First-principles data

YZnSn (space group P6_3/mmc, hexagonal) was studied in HSE06, intrinsic part, bands filled at 300 K, where its σ_SH (HSE06) equals -81 ħ/e S/cm and its HSE06 spin Hall conductivity with spin polarization parallel to the spin current equals 41 ħ/e S/cm.

B2 NiAl (space group Pm-3m, cubic) was studied in HSE06, intrinsic part, bands filled at 300 K, where its σ_SH (HSE06) equals 137 ħ/e S/cm and its HSE06 spin Hall conductivity with spin polarization parallel to the spin current equals 0 ħ/e S/cm.

Within HSE06, intrinsic part, bands filled at 300 K, AuSi (space group Cmcm, orthorhombic) is found to have a σ_SH (HSE06) of 0 ħ/e S/cm and a HSE06 spin Hall conductivity with spin polarization parallel to the spin current of 7 ħ/e S/cm.

Within HSE06, intrinsic part, bands filled at 300 K, Zr2NiGa3 (space group Cm, monoclinic) is found to have a σ_SH (HSE06) of -7 ħ/e S/cm and a HSE06 spin Hall conductivity with spin polarization parallel to the spin current of 207 ħ/e S/cm.

Within HSE06, intrinsic part, bands filled at 300 K, WC-type NbN (space group P-6m2) is found to have a σ_SH (HSE06) of -142 ħ/e S/cm and a HSE06 spin Hall conductivity with spin polarization parallel to the spin current of 226 ħ/e S/cm.

Hf2AlSi2 (space group Immm, orthorhombic) was studied in HSE06, intrinsic part, bands filled at 300 K, where its σ_SH (HSE06) equals -658 ħ/e S/cm and its HSE06 spin Hall conductivity with spin polarization parallel to the spin current equals 450 ħ/e S/cm.

Mo5Cr11 (space group Pm, monoclinic) was studied in HSE06, intrinsic part, bands filled at 300 K, where its σ_SH (HSE06) equals -173 ħ/e S/cm and its HSE06 spin Hall conductivity with spin polarization parallel to the spin current equals 87 ħ/e S/cm.

Si2S (space group Cmcm) was studied in HSE06, intrinsic part, bands filled at 300 K, where its σ_SH (HSE06) equals 0 ħ/e S/cm and its HSE06 spin Hall conductivity with spin polarization parallel to the spin current equals 0 ħ/e S/cm.